Computed values

- orthorhombic MoZrGeSi3 (space group Amm2, no. 38): DFT (PBEsol) electronic DOS in a window of about ±0.2 eV centered on the Fermi energy 0.381 states/eV per atom